First-principles data

Ga₃Ag₈ [No. 12] by DFT-r2SCAN => interband ε2 (0.5 eV) 92, interband ε2 (0.75 eV) 47, interband ε2 (1 eV) 29, interband ε2 (1.25 eV) 20, interband ε2 (1.5 eV) 17, interband ε2 (2 eV) 13
MoPdPt4 [C2/m] by DFT-r2SCAN => interband ε2 (3 eV) 18, interband ε2 (5 eV) 6.8
La6Mg2CoRu [Fm-3m] by DFT-r2SCAN => interband ε2 (0.5 eV) 76, interband ε2 (0.75 eV) 50, interband ε2 (1 eV) 40, interband ε2 (1.25 eV) 23, interband ε2 (1.5 eV) 18, interband ε2 (2 eV) 14
InZn₅La₂ [No. 63] by DFT-r2SCAN => interband ε2 (0.5 eV) 80, interband ε2 (0.75 eV) 50, interband ε2 (1 eV) 34, interband ε2 (1.25 eV) 31, interband ε2 (1.5 eV) 29, interband ε2 (2 eV) 20
Rh2PtGe4 [C2/m] by DFT-r2SCAN => interband ε2 (0.5 eV) 31, interband ε2 (0.75 eV) 30, interband ε2 (1 eV) 22, interband ε2 (1.25 eV) 20, interband ε2 (1.5 eV) 24, interband ε2 (2 eV) 20
Zn₂AgZr₂ [No. 127] by DFT-r2SCAN => interband ε2 (0.5 eV) 40, interband ε2 (0.75 eV) 39, interband ε2 (1 eV) 31, interband ε2 (1.25 eV) 27, interband ε2 (1.5 eV) 28, interband ε2 (2 eV) 19
Rh₆ScSb₄ [No. 187] by DFT-r2SCAN => interband ε2 (3 eV) 14, interband ε2 (5 eV) 8.4
dichromium carbide (Cr₂C) [No. 58] by DFT-r2SCAN => interband ε2 (0.5 eV) 16, interband ε2 (0.75 eV) 44, interband ε2 (1 eV) 48, interband ε2 (1.25 eV) 33, interband ε2 (1.5 eV) 31, interband ε2 (2 eV) 26
PtBaGe [No. 62] by DFT-r2SCAN => interband ε2 (3 eV) 6.5, interband ε2 (5 eV) 6.2
IrRuBaSi₂ [No. 119] by DFT-r2SCAN => interband ε2 (0.5 eV) 14, interband ε2 (0.75 eV) 8.1, interband ε2 (1 eV) 7.6, interband ε2 (1.25 eV) 14, interband ε2 (1.5 eV) 21, interband ε2 (2 eV) 12
Pd₂Rh₃Nb₃ [No. 71] by DFT-r2SCAN => interband ε2 (0.5 eV) 89, interband ε2 (0.75 eV) 62, interband ε2 (1 eV) 42, interband ε2 (1.25 eV) 37, interband ε2 (1.5 eV) 34, interband ε2 (2 eV) 38
Rh₃BaGe₆ [No. 63] by DFT-r2SCAN => interband ε2 (0.5 eV) 38, interband ε2 (0.75 eV) 21, interband ε2 (1 eV) 28, interband ε2 (1.25 eV) 22, interband ε2 (1.5 eV) 20, interband ε2 (2 eV) 15
BaPtAs [I41md] by r²SCAN+rVV10 => interband ε2 (0.5 eV) 16, interband ε2 (0.75 eV) 25, interband ε2 (1 eV) 14, interband ε2 (1.25 eV) 13, interband ε2 (1.5 eV) 15, interband ε2 (2 eV) 12
Cu₅Pt₆Pd [No. 10] by DFT-r2SCAN => interband ε2 (0.5 eV) 122, interband ε2 (0.75 eV) 60, interband ε2 (1 eV) 42, interband ε2 (1.25 eV) 34, interband ε2 (1.5 eV) 28, interband ε2 (2 eV) 18
Sc6Pd5Ge [Immm] by DFT-r2SCAN => interband ε2 (0.5 eV) 77, interband ε2 (0.75 eV) 35, interband ε2 (1 eV) 17, interband ε2 (1.25 eV) 12, interband ε2 (1.5 eV) 11, interband ε2 (2 eV) 6.6
BiIn₇Mg₄ [No. 12] by DFT-r2SCAN => interband ε2 (0.5 eV) 164, interband ε2 (0.75 eV) 114, interband ε2 (1 eV) 87, interband ε2 (1.25 eV) 60, interband ε2 (1.5 eV) 43, interband ε2 (2 eV) 22